Q: What does r2SCAN ΔSCF on r2SCAN+rVV10 geometries give for a surface Ta atom (bonded to 5 N, and to Cl and Ta of the adsorbate; 0.5 Å below the adsorbate-free surface's top heavy atom; one of 2 alike) beside intact adsorbed TaCl5 on bare cubic TaN(100), distorted (coverage 0.65 per nm²) (remark: its lab check passed, but had no case like this; the thin slab distorts; the surface is metastable, as it has a lower form; the slab is probably too thin, so it may be 0.4 eV off)?
A: The Ta 4f7/2 binding energy shift relative to the substrate peak is -0.17 eV, the initial-state term of ΔEB(Ta 4f7/2) relative to the substrate line is -0.33 eV and the screening component of the substrate-referenced tantalum 4f7/2 binding-energy shift is 0.16 eV.